[hybrid DFT (HSE06)] MgSiO3 (R3c), (11-20) surface, 9.8 Å film: calculated band gap = 5.1 eV [experiment: bulk MgSiO3 (enstatite, Pbca): band gap = 8.8 eV (300 K, normal-incidence specular reflectance)]
[DFT-PBEsol] BGaP2 (P-4m2): theoretical density = 3.824 g cm⁻³, average nearest-neighbor distance = 2.103 angstrom, average distance between B and its 4 nearest neighbours = 2.041 angstrom, average distance between Ga and its 4 nearest neighbours = 2.290 angstrom
[BLYP] fluorite-type CoSi2, neutral cobalt self-interstitial (Co_i), 24 atoms per supercell: N(E) within ~0.4 eV of E_F = 0.348 states/eV per atom
[PET-OMat-S (machine-learned potential)] Bi2Ni3Sn2 (C2/m): frequency of the lowest Γ-point optical mode (negative values denote imaginary frequencies) = 69.88 1/cm